Task: estimate the r2SCAN on HSE06 geometries result for S at the O position (S_O) in tetragonal rutile SnO2 (charge +1, spin 1/2, about C2v symmetry, nucleus: Sn with 5 O at 1.91 to 2.08 Å and 1 S at 2.36 Å, 2.36 Å from the atom with the most spin) (remark: this charge is never the stable one).
Answer: integrated spin magnetization in the atom's Voronoi volume -0.006 electrons

Task: estimate the LAK on r2SCAN geometries result for an O atom (bonded to 1 In, 1 Ga and 1 Zn at 1.84 to 2.09 Å) in amorphous In-Ga-Zn oxide (In:Ga:Zn = 2:3:1) (defect-free, quenched sample 7) (remark: such values missed their lab check; a learned potential made the glass).
Answer: ¹⁷O quadrupole coupling C_Q (eQV_zz/h) 4.17 MHz

Q: What does HISS give for an N vacancy with added H and F near the interface of Al2O3 on GaN(0001) (1.5 Å into the GaN from interface 1, the Ga face, (0001), of GaN against Al2O3) (remark: one site in one model; the defect moves or rebonds away from this site; includes a wider rearrangement of the stack; a lower state of another sort isn't counted; its depth differs with its charge; not checked against measurements)?
A: The H + F binding energy vs. free atoms, positive when bound, at fixed charge state +3 is 6.63 eV and the binding energy (positive if bound) relative to a free H atom and a free F atom (Fermi level at the VBM of GaN) is 6.63 eV.

Task: estimate the r2SCAN result for a Mg–H defect pair (Mg_C–H_i) in diamond (C) (charge 0, Cs symmetry, local vibrational mode: the highest of 2, mainly a stretch of C-H) (remark: may depend on the cell's size and k-points; rough, as the stretch pulls hard on its neighbours).
Answer: H→D isotope shift of the defect's harmonic vibrational frequency -1004.6 cm^-1, harmonic isotopic frequency ratio ω_H/ωD (D substituted for the H atom of the defect) 1.375 and ¹²C→¹³C isotope shift of the harmonic frequency for one C atom 1.04 Å from the defect's H -7.3 cm^-1

Task: estimate the r2SCAN+rVV10//rev-vdW-DF2 result for the reaction SiFCH3* → SiCH3* + F* on Si/Ti-terminated Ti5Si3(0001) (remark: the same calculation in rev-vdW-DF2 missed its lab check; run without spin, with rev-vdW-DF2's change with spin added; the program warned about an electronic state; the barrier may be too low, as DFT didn't follow the whole path).
Answer: reaction barrier measured from the adsorbed reactant 0.18 eV

Q: What does B3LYP-D4/C-PCM give for the aqueous oxidation of the Si-H bond of Si(OSiH3)2(SiH3)-H (a cluster model of silicon's native oxide) by H2O2 with HF (3 further explicit waters, etchant at 1 mol/L, its parts already together, multistep oxidation) (remark: this method missed its lab check)?
A: The Gibbs free energy increase at 25 °C between the two points that define the ωB97M-V barrier is 111.3 kJ/mol.

Task: estimate the binary-encounter-Bethe (BEB) theory on G0W0 levels//ωB97X-D3(BJ) result for gaseous ZnCl (name: zinc monochloride) (remark: not checked against measurements).
Answer: electron-impact ionization rate constant (Maxwellian EEDF, Te = 2 eV) 2.7e-16 m³/s, electron-impact ionization rate constant (Maxwellian EEDF, Te = 3 eV) 2e-15 m³/s, electron-impact ionization rate constant (Maxwellian EEDF, Te = 5 eV) 1.2e-14 m³/s and electron-impact ionization rate constant (Maxwellian EEDF, Te = 10 eV) 5.4e-14 m³/s

Q: What does optB88-vdW//rev-vdW-DF2 give for the cleavage reaction N2H4(a) → 2 NH2(a) on the PF3-covered Ir(111) facet (2.9 PF3 per square nanometre) (supercell area of 1.03 nm²) (remark: the same calculation in rev-vdW-DF2 missed its lab check on clean surfaces' barriers; the barrier may be too low, as DFT didn't follow the whole path; any barrier to entering the layer is left out)?
A: The energy of the activated complex relative to the reactant in the gas phase is -1.50 eV.

Q: What does r2SCAN give for vacancy-mediated Pd diffusion in niobium nitride Nb4N3 (I4/mmm) (substitutional on the Nb site, paired with V_Nb)?
A: The palladium Bader net charge in the minimum-energy state is -0.48 e, the magnetic moment of Pd in the lowest-energy state is 0 μ_B, the ground-state relaxation volume is -0.4 Å³, the shortest Pd–N interatomic distance in the most stable configuration is 2.48 Å and the shortest Pd–Nb interatomic distance in the most stable configuration is 2.63 Å.

Q: What does HSE06 give for Os on Al's site in α-Al2O3 (R-3c) (charge +2, spin 3/2, about C3 symmetry, nucleus: Al with 6 O at 1.82 to 2.03 Å, 3.6 Å from the atom with the most spin, mean of 3 alike) (remark: the isotropic part lacks core polarization)?
A: The smallest-magnitude principal component of A(²⁷Al) is 1.43 MHz, the aluminum-27 A-tensor principal value ranked second by magnitude is 1.51 MHz and the principal ²⁷Al hyperfine coupling of largest magnitude is 3.54 MHz.

Q: What does PBEsol on HSE06 geometries give for an Al–Nb defect pair (Al_Hf–Nb_Hf) in m-HfO2 (charge -1, spin 1/2, about C1 symmetry, nucleus: O with 1 Nb at 2.03 Å and 2 Hf at 2.08 to 2.10 Å, 2.03 Å from the atom with the most spin)?
A: The isotropic ¹⁷O HFCC is 3.31 MHz, the ¹⁷O anisotropic hfi parameter (A∥ − a)/2 is -4.30 MHz, the ¹⁷O CQ is 2.29 MHz and the integrated spin magnetization in the atom's Voronoi volume is 0.040 electrons.

Q: What does RPBE//r2SCAN+rVV10 give for the reaction SiH2Cl2(g) → SiH2Cl* + Cl* (dissociative adsorption) at two top atoms that face each other across a trough (bare Si and bare Si) on otherwise H-covered Si(110) (1.25 nm² cell) (remark: r2SCAN+rVV10 missed its lab check on barriers; a lower path may exist)?
A: The Ea (relative to the adsorbed state) is 0.44 eV, the ETS relative to separated reactants is 0.60 eV, the barrier for the reverse reaction is 2.13 eV and the ΔE‡_overall, largest rise from any state to a subsequent one is 0.60 eV.

Q: What does RPBE give for Ge diffusion along the Cu(111)/N-terminated TiN(111) coincidence interface (4:3 coincidence cell, rotation angle 30°, TiN strained by -2.4% and -2.4%) (remark: the same calculation in r2SCAN missed its lab check; an idealized interface)?
A: The energy penalty for substitutional occupancy by Ge relative to its most stable state there is 0.04 eV and the ΔE(Ge_Cu–V_Cu) vs. the lowest-energy Ge configuration there is 0.00 eV.

Q: What does optB88-vdW//rev-vdW-DF2 give for scission of surface-bound CHCHCCCHCHCCH into surface-bound CHCCHCHCC and C2H2 on Rh(100) (remark: not checked against measurements)?
A: The energy change of the surface reaction, each species adsorbed on its own is -0.37 eV.

Task: estimate the PBEsol + non-self-consistent spin-orbit coupling on rescaled r2SCAN geometries result for a freestanding 1.66-nm-thick (101)-oriented thin film of iridium silicide IrSi (Pnma) (atomic layers: 24, termination: Ir on Si (both faces), unrelaxed first interlayer spacing: 0.21 Å, temperature: 300 K, current direction: [10-1]) (remark: not checked against measurements; functionals differ widely on its moments).
Answer: conductance per unit width in the ballistic limit 5.74 G₀/nm, G_ballistic/A 0.268 ×10¹⁵ S/m², Sharvin conductance per unit area relative to the bulk value 1.02 and fraction of bulk conductivity at the same constant scattering time 0.796

Q: What does r2SCAN+rVV10 give for Li-Hf co-doped h-BN-like GaN (2.08% Li, 4.17% Hf of cation sites), constrained to be planar (σ = 0, single SQS configuration, Ga45Hf2LiN48)?
A: The effective coordination number of nitrogen is 3.6 and the mean bond distance of N to its bonded neighbours is 1.948 Å.